According to RPBE on r2SCAN geometries, vacancy-assisted Rh migration in AlRu (Pm-3m) (on Al's site, paired with a vacancy of Al) (remark: the same calculation in r2SCAN missed its lab check; a lower, disordered structure isn't counted; an upper bound; the vacancy wasn't relaxed in its final electronic state) has an extrinsic diffusion activation energy (fixed vacancy concentration) of 2.65 eV.